Computed values

Calculations on MgLi₂SiSSe₃ [Cm, monoclinic] with DFT-LDA yield a CBM effective mass of 0.25 m_e. Calculations on AuSnAs [R3m] with DFT-LDA yield a CBM effective mass of 0.06 m_e.